Computed values

According to binary-encounter-Bethe (BEB) theory on G0W0 levels//ωB97X-D3(BJ), gaseous Ga(EtCp)Me2 (name: (ethylcyclopentadienyl)dimethylgallium) (remark: not checked against measurements) has a total electron-impact ionization cross section Q$_{ion}$(70 eV) of 28.0 Å², a total electron-impact ionization cross section Q$_{ion}$(100 eV) of 27.1 Å², a total electron-impact ionization cross section Q$_{ion}$(200 eV) of 21.4 Å², a total electron-impact ionization cross section Q$_{ion}$(500 eV) of 12.7 Å² and a total electron-impact ionization cross section Q$_{ion}$(1000 eV) of 7.79 Å².

According to binary-encounter-Bethe (BEB) theory on G0W0 levels//ωB97X-D3(BJ), gaseous MnI2 (name: manganese diiodide) (remark: not checked against measurements) has a total electron-impact ionization cross section Q$_{ion}$(70 eV) of 14.2 Å², a total electron-impact ionization cross section Q$_{ion}$(100 eV) of 13.2 Å², a total electron-impact ionization cross section Q$_{ion}$(200 eV) of 9.96 Å², a total electron-impact ionization cross section Q$_{ion}$(500 eV) of 5.72 Å² and a total electron-impact ionization cross section Q$_{ion}$(1000 eV) of 3.45 Å².

According to binary-encounter-Bethe (BEB) theory on G0W0 levels//ωB97X-D3(BJ), gaseous SiF2(OMe) (name: difluoro(methoxo)silicon) (remark: not checked against measurements) has a total electron-impact ionization cross section Q$_{ion}$(70 eV) of 8.96 Å², a total electron-impact ionization cross section Q$_{ion}$(100 eV) of 9.22 Å², a total electron-impact ionization cross section Q$_{ion}$(200 eV) of 7.95 Å², a total electron-impact ionization cross section Q$_{ion}$(500 eV) of 5.00 Å² and a total electron-impact ionization cross section Q$_{ion}$(1000 eV) of 3.11 Å².

At the binary-encounter-Bethe (BEB) theory on G0W0 levels//ωB97X-D3(BJ) level, gaseous P(SiH3)3 (name: tris(silyl)phosphine) (remark: not checked against measurements) shows a total electron-impact ionization cross section Q$_{ion}$(70 eV) of 17.8 Å², a total electron-impact ionization cross section Q$_{ion}$(100 eV) of 16.3 Å², a total electron-impact ionization cross section Q$_{ion}$(200 eV) of 11.9 Å², a total electron-impact ionization cross section Q$_{ion}$(500 eV) of 6.51 Å² and a total electron-impact ionization cross section Q$_{ion}$(1000 eV) of 3.83 Å².